DFT results

| compound | case | method | remark | result |
|---|---|---|---|---|
| amorphous HfO2 with 6.7 OH per nm² | reaction O-H* + GaMe3 → O-GaMe2* + CH4 (GaMe3 = trimethylgallium), 1.19 nm² cell | optB88-vdW//r²SCAN+rVV10 | not checked against measurements; one patch of a glass that a learned potential made | energy change of reaction from isolated reactants to adsorbed products -2.31 eV; reaction energy to the fully separated products, referenced to the separated reactants -2.05 eV; desorption energy of the gaseous by-product 0.26 eV |
| a single Mo adatom on Cu(111) under 3% of biaxial tension | - | PBEsol | the same calculation in r2SCAN+rVV10 missed its lab check on metal adatoms | E_ad, free-atom reference (negative for exothermic adsorption) -2.845 eV |
| freestanding Ga₂O₃ membrane with (010) faces and 10 cation layers, taken from the β polymorph (C2/m) | indexed on a 12.2 × 3.0 × 5.8 Å cell, with 3 HF taken up on each face per 69 Å² cell | r²SCAN+rVV10 | not checked against measurements | effective CN in cation plane 1, numbered from the surface inward and averaged over both faces 4.1; effective CN in cation plane 2, numbered from the surface inward and averaged over both faces 4.9; effective CN in cation plane 3, numbered from the surface inward and averaged over both faces 4.9; effective CN in cation plane 4, numbered from the surface inward and averaged over both faces 4.9; effective CN in cation plane 5, numbered from the surface inward and averaged over both faces 4.9 |
| Si-doped monoclinic Hf₀.₅Zr₀.₅O₂ (P21/c) with 6.25% of cation sites substituted | stress-free, one quasi-random Hf15Zr15Si2O64 cell | r²SCAN+rVV10 | - | average QTAIM atomic charge of Si 3.29 e; average QTAIM atomic charge of Hf 2.72 e; average QTAIM atomic charge of Zr 2.68 e; average QTAIM atomic charge of O -1.37 e |
| Y in place of Hf paired with a vacancy of O at the 180° domain wall on (010) in polar orthorhombic (Pca21) HfO2 | with the tetragonal pattern reversed and the polar layers in register, which is locally Pbca, charge +1, defect at (0, 0, 0) and (0.25, -0.25, -0.25) of the non-polar parent's cell, 3-fold O site, one defect per 53 Å² of wall | HSE06 on r²SCAN+rVV10 geometries | not checked against measurements; the defect partly reverses its neighbours; the defect changes its form as the wall passes; a layer can be half reversed, so the wall's places are only nominal; uncorrected for its images' field, which can attract the wall | domain-wall binding energy of the defect (positive = bound) -0.058 eV |
| gaseous YCl2(SH) | name: dichloro(sulfanyl)yttrium | CCSD(T)//ωB97X-D3(BJ) | not checked against measurements | vertical IE 10.09 eV; adiabatic IE 9.46 eV; vertical first electron affinity 1.30 eV; EA_ad 1.46 eV; vertical detachment energy of the anion 1.60 eV |
| a-InGaZnO₄ (low density, 5.24 g/cc) | Ga atom (neighbours O at 1.81, 1.83, 1.84 and 1.90 Å; nearest metal Zn at 2.74 Å), defect-free, quenched sample 4 | HSE06 ΔSCF on r²SCAN geometries | not checked against measurements; a learned potential made the glass | ΔBE(Ga 2p) relative to the Ga mean in the defect-free film -0.35 eV |
| atomic F on the Si-terminated TaSi2(10-12) surface | 1.0 F atoms/nm², most stable site | r²SCAN+rVV10 on rescaled rev-vdW-DF2 geometries | the same calculation in rev-vdW-DF2 missed its lab check on pure metals | adsorption energy (F taken from gaseous HF minus ½ H2, negative if exothermic) -1.31 eV |